{"formula": "InAlN2", "sg": "Pmn21", "case": "neutral In vacancy (site 2 of 2), 32-atom cell", "xc": "PBEsol", "net spin magnetization integrated over the cell [μB]": 3, "maximum local spin moment [μB]": 0.541}
{"formula": "V5Al", "sg": "Cmmm", "xc": "PET-MAD-S 1.6 (machine-learned potential)", "E_f [eV per atom]": -0.12}